At the rev-vdW-DF2 level, an ordered monolayer of the phosphonic acid C7H9O3P (R-PO(OH)2 → RPO3H* + H*, R = benzyl, H* on a surface anion) on bare wurtzite ZnO(10-10) (2.98 molecules per nm², 1 per cell) (remark: this kind of calculation missed its lab check; such changes were mostly too negative) shows a work function shift ΔΦ on coating (vacuum-level step, excluding band bending) of -0.33 eV.

According to BEEF-vdW on rev-vdW-DF2 geometries, an ordered monolayer of the phosphonic acid C10H6F17O3P (R-PO(OH)2 → RPO3* + H2, R = 1H,1H,2H,2H-perfluorodecyl) on unmodified tungsten (110) (packing density 2.83 molecules/nm², 1 per supercell) (remark: this kind of calculation missed its lab check; such changes were mostly too negative) has a work function shift relative to the uncoated surface of -0.62 eV.